{"compound": "W3NbS8", "system": "2D sheet", "method": "PBE", "WF [eV]": 5.7}
{"compound": "PbSi4C3Ge2", "space_group": "P3m1", "method": "GFN1-xTB (tight binding)", "atomic volume [Å³/atom]": 16}
{"compound": "TiReS2Se2", "space_group": "P3m1", "method": "LDA", "theoretical bandgap [eV]": 0.0}
{"compound": "ordered In0.2Al0.8Sb", "space_group": "R3m", "method": "r2SCAN", "atomic volume [Å³/atom]": 31}